Calculated properties

Calculations on the TS2 structure on the In–N cleavage pathway of InCl2(H2O)-NHIn(OH)2(H2O) (a molecular model of InN) reacting with HF in water (3 further explicit waters, etchant at 1 mol/L, a path on which the metal first binds the new group; at this point: In-N breaks and H transfer) with ωB97M-V/SMD//B3LYP-D4 yield an In-N Wiberg bond order (bond to the leaving group) of 0.12, a central In atomic charge (IAO) of 1.33 e and a leaving-nitrogen IAO charge of -1.02 e.
With ωB97M-V/SMD//B3LYP-D4, we obtain for the intermediate in the aqueous cleavage of the In-N bond of In(OH)F(H2O)-NHIn(OH)2(H2O) (a cluster model of InN) by H3PO4 (3 further explicit waters, etchant at 1 mol/L, a path on which the metal first binds the new group; at this point: with the bond whole and a new group other than water on the metal) an In-N Wiberg bond order (bond to the leaving group) of 0.46, a central In atomic charge (IAO) of 1.58 e and a leaving-nitrogen IAO charge of -1.00 e.
With ωB97M-V/SMD//B3LYP-D4, we obtain for the fourth transition state in the aqueous oxidation of the In-N bond of InCl2(H2O)-NH2 (a cluster model of InN) by Br2 (3 further explicit waters, etchant at 1 mol/L, multistep oxidation; at this point: In-N breaks) an In-N Wiberg bond order (bond to the leaving group) of 0.07, a central In atomic charge (IAO) of 1.14 e and a leaving-nitrogen IAO charge of -0.70 e.
Calculations on the transition state for hydrolysis of the In-N bond of the In(NH2)2(NH3)-NHIn(NH2)2(NH3) cluster model of InN in water (3 further explicit waters, in pure water, hydrolysis; at this point: In-N breaks) with ωB97M-V/SMD//B3LYP-D4 yield an In-N Wiberg bond order (bond to the leaving group) of 0.11, a central In atomic charge (IAO) of 1.46 e and a leaving-nitrogen IAO charge of -1.05 e.